DFT results

## Li2MgSi (No. 215)
r²SCAN shifted to the HSE06 gap results
refractive index extrapolated to infinite wavelength: 3.84
ion-clamped dielectric constant: 14.7
RI at 589 nm: 5.02
direct-transition absorption onset at α = 1 × 10⁴ cm⁻¹: 0.67 eV
calculated absorption onset energy minus bandgap: 0.18 eV
direct-transition absorption onset at α = 10 × 10⁴ cm⁻¹: 2.52 eV

## CuPuGeTe3 (No. 11)
r²SCAN+rVV10 results
absolute value of the spin moment μS at the Pu site (SOC included): 4.86 μ_B

## BaEuCd4 (No. 191)
r2SCAN results
magnetization M: 0.0 μB per atom

## La3CuO6 (P2/m)
GW (G0W0 from r²SCAN) results
calculated direct band gap: 2.72 eV
quasiparticle weight at the valence band maximum: 0.72
quasiparticle residue at the bottom of the conduction band: 0.72
calculated E_gap with SO coupling: 2.50 eV
calculated smallest direct gap including spin–orbit coupling (SOC): 2.71 eV